First-principles data

With r2SCAN with a full core hole, we obtain for an O atom (neighbours Zn at 1.89 Å (which has 4 O), Zn at 1.91 Å (4 O), In at 2.13 Å (6 O)) in low-density non-crystalline InGaZnO₄ (mass density 5.53 g/cm³) (pristine, quenched model 8, 1 eV broadening, energies calibrated against the measured ZnO peak) (remark: such values missed their lab check; a learned potential made the glass) an onset of the O K-edge absorption (where the cross-section reaches 0.25 Mb) of 531.37 eV, a centroid of the O K-edge absorption (over 528 to 548 eV) of 538.14 eV, a peak energy of the O K-edge absorption (1st of 3 peaks) of 533.5 eV, a peak energy of the O K-edge absorption (2nd of 3 peaks) of 535.9 eV and a peak energy of the O K-edge absorption (3rd of 3 peaks) of 538.6 eV.